First-principles data

Crystal & Space group & System & Theory & Remark & Result \\
\hline
N2 interstitial in amorphous InGaZnO4 with a low mass density of 5.53 g cm⁻³ & - & vs. gas-phase N2, Fermi level set to the CB edge & DD-PBE0 & a learned potential made the glass; not checked against measurements; without dispersion & standard deviation over sites beside voids of the formation energy (charge 0) 0.41 eV \\
quartz (O2Si) & P3221 & C_O-H_i complex, charge +1, atom: Si with 3 O at 1.59 to 1.61 Å and 1 C at 1.87 Å, 1.9 Å from the defect & PBEsol ΔSCF on r²SCAN geometries & such values missed their lab check; the frozen core may make Si's shifts 10 to 20% too large; less sure, as charge may have moved towards the hole & core-level Si 2p binding-energy shift (relative to the perfect crystal) 0.62 eV \\
amorphous Si3N4 with 4.3 NH2 and 4.3 NH per nm² & - & etch step (*N)2Si(OH)2 + H2O(g) → (*N)Si(OH)3 + *NH (H2O breaking the Si-N back bond; once the site has reacted with 1 H2O), at the Si that starts bonded to O at 1.63, O at 1.66, N at 1.75 and N at 1.79 Å, whose 1.75 Å bond breaks, 1.16 nm² cell & HSE06-D3(BJ)//r²SCAN+rVV10 & one patch of a glass that a learned potential made; one site of one small amorphous model; the surface is metastable, as it has a lower form & calculated gap of the thin slab with its surface states (before the step) 4.63 eV; highest occupied level of the slab (before the step, relative to vacuum) -5.60 eV; lowest unoccupied level of the slab (before the step, relative to vacuum) -0.97 eV; calculated gap of the thin slab with its surface states (at the transition state) 4.67 eV \\
monoclinic HfO2 & P21/c & interstitial Mo, charge +2, spin 1, about Ci symmetry, nucleus: Hf with 7 O at 2.03 to 2.23 Å, 3.83 Å from the atom with the most spin, mean of 2 alike & DD-PBE0 on HSE06 geometries & the ground state is unsure & net spin on the atom (in its Voronoi cell) 0.005 electrons \\